Computed values

With PET-OMat-S+D3(BJ) (machine-learned potential), we obtain for a sheet of SbSeCl (#11) (3-layer stack) an energy of cleavage of 0.3 J m-2.